Computed values

[MACE-MPA-0 (machine-learned potential)] CuCdSn₂O₆ [R3]: second-order elastic constant C11 = 218.3 GPa, second-order elastic constant C12 = 139.9 GPa, second-order elastic constant C13 = 80.27 GPa, second-order elastic constant C33 = 153.4 GPa, second-order elastic constant C44 = -12.90 GPa